We ran r²SCAN on Ca2 P1 Pt6 (space group C2/m) and found that its optical absorption per unit volume of a small spherical particle in water between 400 and 700 nm is 17 μm²/μm³ and its optical absorption per unit volume of a small spherical particle in water between 700 and 1350 nm is 3.9 μm²/μm³.
When La2 Mn1 S6 Zr1 (space group P2_1/c) is calculated with r²SCAN, the atomic volume is 22.7 Å³/atom.
When Au6 In1 Pd1 (space group P-6m2) is calculated with r²SCAN, the 4d orbital population per Pd atom (occupied states) is 9.5, the occupied Pd 4d band centre relative to EF is -2.06 eV, the 5d orbital population per Au atom (occupied states) is 9.7, the occupied Au 5d band centre relative to EF is -4.46 eV, the 5s orbital population per In atom (occupied states) is 1.3 and the occupied In 5s band centre relative to EF is -6.29 eV.
We ran r²SCAN on Y8GeP3S4 (space group R-3m) and found that its CIELAB lightness is 55, its a* is 3, its CIELAB yellow-blue coordinate b* is -5 and its CIE 1976 a,b chroma is 5.
When N2 Ti1 Y1 (space group R-3m) is calculated with r²SCAN, the CIELAB lightness is 50, the a* is 3, the CIELAB yellow-blue coordinate b* is -3 and the CIE 1976 a,b chroma is 4.
We ran r²SCAN on Ac2 In1 Li1 S5 (space group Cmc2_1) and found that its magnitude of CQ(In) is 51.9 MHz and its highest In NQR frequency is 8.49 MHz.
We ran r²SCAN on Nb1 Ni12 Sb3 (space group P4/mmm) and found that its density of electronic states at εF is 0.63 per eV per atom.
We ran r²SCAN on Fe1 Pt1 Rh1 W1 (space group I-4m2) and found that its product of resistivity and electron mean free path along the least favourable axis is 12.5 ×10⁻¹⁶ Ω m² and its transport spin polarization is -23 %.